Q: What does hybrid DFT (HSE06) give for a gallium-on-cobalt substitution in Pb₂CoTeO₆ (space group C2/m) (1 of 4 replaced) (remark: doubtful: it includes the strain energy of another functional's geometry)?
A: The ΔE_sub is 1.13 eV.